DFT results

Crystal, Method, Remark, Result
hexagonal BeO (10-10)/cubic KMgF3 (100) junction, r2SCAN+rVV10 with HSE06 band edges, -, E_v(BeO) - E_v(KMgF3) 1.91 eV; E_c(BeO) - E_c(KMgF3) 1.70 eV
Fm-3m NaBr(100) on I4/mcm Ba3TiS5(001), r2SCAN+rVV10 with HSE06 band edges, -, E_v(NaBr) - E_v(Ba3TiS5) -3.29 eV; E_c(NaBr) - E_c(Ba3TiS5) -0.152 eV
cubic NaF (100)/cubic ErNiSb (100) junction, r2SCAN+rVV10 with HSE06 band edges, 4f levels left out, E_v(NaF) - E_v(ErNiSb) -6.99 eV; E_c(NaF) - E_c(ErNiSb) 1.45 eV
trigonal CaI2 (0001)/orthorhombic GeSe (100) junction, r2SCAN+rVV10 with HSE06 band edges, -, E_v(CaI2) - E_v(GeSe) -1.96 eV; E_c(CaI2) - E_c(GeSe) 0.985 eV
paraelectric BaAl2O4 (0001)/orthorhombic ScAlO3 (110) junction, r2SCAN+rVV10 with HSE06 band edges, -, E_v(BaAl2O4) - E_v(ScAlO3) -0.631 eV; E_c(BaAl2O4) - E_c(ScAlO3) -1.53 eV
R-3m NaErS2(10-14) on P-4m2 AlGaAs2(001) [zincblende (100)], r2SCAN+rVV10 with HSE06 band edges, 4f levels left out, E_v(NaErS2) - E_v(AlGaAs2) -1.89 eV; E_c(NaErS2) - E_c(AlGaAs2) -0.506 eV
trigonal MgBr2 (0001)/tetragonal CuAlS2 (110) junction, r2SCAN+rVV10 with HSE06 band edges, -, E_v(MgBr2) - E_v(CuAlS2) -1.41 eV; E_c(MgBr2) - E_c(CuAlS2) 0.916 eV
cubic Si (110)/cubic K2Se (110) junction, r2SCAN+rVV10 with HSE06 band edges, -, E_v(Si) - E_v(K2Se) 1.92 eV; E_c(Si) - E_c(K2Se) 0.0745 eV
trigonal MgCl2 (0001)/trigonal CaZn2P2 (0001) junction, r2SCAN+rVV10 with HSE06 band edges, -, E_v(MgCl2) - E_v(CaZn2P2) -4.40 eV; E_c(MgCl2) - E_c(CaZn2P2) 1.10 eV
InSe (0001) [P-6m2]/tetragonal BiOI (001) junction, r2SCAN+rVV10 with HSE06 band edges, -, E_v(InSe) - E_v(BiOI) 1.30 eV; E_c(InSe) - E_c(BiOI) 0.388 eV
zinc-blende AlSb (100)/loellingite FeAs2 (101) junction, r2SCAN+rVV10 with HSE06 band edges, -, E_v(AlSb) - E_v(FeAs2) 0.265 eV; E_c(AlSb) - E_c(FeAs2) 0.496 eV
hexagonal GaN (10-10)/tetragonal SrAu2O4 (100) junction, r2SCAN+rVV10 with HSE06 band edges, -, E_v(GaN) - E_v(SrAu2O4) 0.326 eV; E_c(GaN) - E_c(SrAu2O4) 0.397 eV
fluorite CaF2 (111)/monoclinic AlGa3N4 (010) [wurtzite (11-20)] junction, r2SCAN+rVV10 with HSE06 band edges, -, E_v(CaF2) - E_v(AlGa3N4) -4.14 eV; E_c(CaF2) - E_c(AlGa3N4) 1.62 eV
tetragonal PbClF (001)/orthorhombic Sr3Sn2O7 (100) junction, r2SCAN+rVV10 with HSE06 band edges, -, E_v(PbClF) - E_v(Sr3Sn2O7) -1.64 eV; E_c(PbClF) - E_c(Sr3Sn2O7) -1.48 eV
cubic SrTiO3 (110)/trirutile Bi2MgO6 (110) junction, r2SCAN+rVV10 with HSE06 band edges, -, E_v(SrTiO3) - E_v(Bi2MgO6) 0.352 eV; E_c(SrTiO3) - E_c(Bi2MgO6) 2.62 eV
P-3m1 MgCl2(0001) on Fm-3m Rb2TeCl6(111), r2SCAN+rVV10 with HSE06 band edges, -, E_v(MgCl2) - E_v(Rb2TeCl6) -2.53 eV; E_c(MgCl2) - E_c(Rb2TeCl6) 1.39 eV
Fm-3m CdO(100) on Pnma Ca2GeO4(100), r2SCAN+rVV10 with HSE06 band edges, -, E_v(CdO) - E_v(Ca2GeO4) 1.39 eV; E_c(CdO) - E_c(Ca2GeO4) -3.19 eV
C2/m Gd3BiO3(100) on F-43m GaP(100), r2SCAN+rVV10 with HSE06 band edges, 4f levels left out, E_v(Gd3BiO3) - E_v(GaP) 1.71 eV; E_c(Gd3BiO3) - E_c(GaP) 0.123 eV
cubic AgCl (111)/rhombohedral Bi2Te2Se (0001) junction, r2SCAN+rVV10 with HSE06 band edges, -, E_v(AgCl) - E_v(Bi2Te2Se) 0.196 eV; E_c(AgCl) - E_c(Bi2Te2Se) 2.26 eV
cubic KBr (100)/hexagonal LaBr3 (11-20) junction, r2SCAN+rVV10 with HSE06 band edges, -, E_v(KBr) - E_v(LaBr3) 1.23 eV; E_c(KBr) - E_c(LaBr3) 2.34 eV
rock-salt MgO (100)/orthorhombic SnS (100) junction, r2SCAN+rVV10 with HSE06 band edges, -, E_v(MgO) - E_v(SnS) -1.81 eV; E_c(MgO) - E_c(SnS) 3.65 eV
c-BN (110)/hexagonal GaS (0001) junction, r2SCAN+rVV10 with HSE06 band edges, -, E_v(BN) - E_v(GaS) -1.84 eV; E_c(BN) - E_c(GaS) 1.67 eV
cubic SrO (100)/tetragonal CuGaS2 (110) junction, r2SCAN+rVV10 with HSE06 band edges, -, E_v(SrO) - E_v(CuGaS2) -1.88 eV; E_c(SrO) - E_c(CuGaS2) 0.714 eV
"orthorhombic SnS (100)/monoclinic In6S7 (101) junction, lattice match 3", r2SCAN+rVV10 with HSE06 band edges, -, E_v(SnS) - E_v(In6S7) 0.158 eV; E_c(SnS) - E_c(In6S7) 0.682 eV